Simulation summary

r²SCAN gives barium zirconium tin oxide (Ba2ZrSnO6) in Fm-3m (at 3 GPa) a static dielectric constant of 22.6.
r²SCAN predicts that rhombohedral Ni3C (+2% biaxial strain in the (10-10) plane) has a density of states within about 0.2 eV of the Fermi level of 0.628 states/eV per atom, an energy relative to the unstrained cell of 6.048 meV/atom and a mean in-plane stress, positive in tension of 5.100 GPa.